DFT results

InP, hydrogen–cadmium complex (H_i–Cd_In), charge state 0
functional: r2SCAN
P Bader charge (one atom, 2.5 Å from the defect center): -0.10 e
3-atom average of the P net atomic charge (Bader) at 2.8 Å from the defect center: -0.82 e
3-atom average of the In net atomic charge (Bader) at 3.9 Å from the defect center: 0.82 e
4-atom average of the In net atomic charge (Bader) at 4.2 Å from the defect center: 0.83 e
3-atom average of the In net atomic charge (Bader) at 4.6 Å from the defect center: 0.81 e

GaP, vacancy–tellurium complex (Vac_P–Te_P), charge state +2
functional: r2SCAN
2-atom average of the P net atomic charge (Bader) at 5.0 Å from the defect center: -0.78 e
P Bader charge (one atom, 5.1 Å from the defect center): -0.78 e
P Bader charge (one atom, 5.5 Å from the defect center): -0.77 e

P on Mo's site in amorphous Mo2C, mean over sites
functional: r2SCAN
remark: a learned potential made the glass
P Bader charge: -0.93 e
Bader atomic volume of P: 15.7 Å3
magnetic moment of P: 0 Bohr magnetons
nearest-neighbor distance of P: 2.44 angstrom

amorphous W50Si20N30 with one added P atom, initially placed in the largest voids and relaxed, averaged over sites
functional: r2SCAN
remark: a learned potential made the glass
Bader charge of P at the saddle point of the lowest-barrier hop: -0.55 e
P Bader volume in the transition state for the lowest-barrier migration hop: 14.9 Å3
local magnetic moment of P at the transition state of the lowest-barrier jump: 0 Bohr magnetons
nearest-neighbour distance of P at the saddle point of the lowest-barrier hop: 2.16 angstrom

P_Ta in a-TaB2, averaged over the different sites
functional: r2SCAN
remark: a learned potential made the glass
P Bader charge: -0.60 e
Bader atomic volume of P: 14.1 Å3
magnetic moment of P: 0 Bohr magnetons
nearest-neighbor distance of P: 1.93 angstrom

Mo3Si in Pm-3n, no. 223, phosphorus interstitial defect (P_i), competing low-energy geometry with off-lattice host Mo, P coordination: 5 Mo + 2 Si, d(P–nearest ideal Mo site) = 1.22 Å
functional: r2SCAN
net Bader charge of phosphorus: -1.08 e
P Bader volume: 13.7 Å3

IrO2 in P42/mnm, no. 136, phosphorus interstitial migration, at the top of the highest barrier on the 3D diffusion pathway, 3 O neighboring P
functional: r2SCAN
net Bader charge of phosphorus: 2.99 e
P Bader volume: 4.6 Å3